InGaZnO4 in a low-density amorphous state at 4.75 g/cm³, metal with a share of the trapped electrons at interstitial H (charge -1; with two electrons trapped on metals) by HSE06 ΔSCF on r2SCAN geometries (remark: not checked against measurements; a learned potential made the glass; without the cell's charged background, about 0.2 eV higher per unit of positive charge; some sites may ionize in a larger cell; some sites include a lasting rearrangement of the glass; most sites are probably less stable than at charge +1) -> core-level In 3d binding-energy shift (relative to its element's mean in the defect-free film, mean over the 3 sites where it's bonded to 5 O) -0.76 eV
dried a-SiO2 with strained, exposed Si sites and 1.4 free OH/nm², PH3 adsorbed, surface cell area 1.45 nm² by optB88-vdW//r2SCAN+rVV10 (remark: not checked against measurements; one patch of a glass that a learned potential made; the slab has a lower form) -> molecular adsorption energy (negative if bound) -0.68 eV
thermal ALD of Ru on Ru(0001) from Ru(C6H6)(chd), then chd, doses: 10 Pa for 2 s then 100 Pa for 10 s, with 5 s purges, chd: 1,3-cyclohexadiene by a mean-field microkinetic model on optB88-vdW//rev-vdW-DF2 (worse than guessing on published processes) (remark: this model missed its lab check; the model has no sink for the precursor's carbon, so any that stays limits growth; no growth of Ru, with solid C favoured; that may be false, as this functional puts deposition too far uphill; not yet steady) -> net Ru growth per cycle (100 °C) 0.0056 atoms/nm²